At the r²SCAN, initial state alone level, LiNbO3-type ZnSnO₃ (element: O) shows an average oxygen 1s XPS binding energy (initial-state estimate) of 526.87 eV and a range of initial-state O 1s binding energies across sites of 0.00 eV.
At the r²SCAN, initial state alone level, Bi2O2(SO4) (C2/c) (element: O) shows an average oxygen 1s XPS binding energy (initial-state estimate) of 527.56 eV and a range of initial-state O 1s binding energies across sites of 0.48 eV.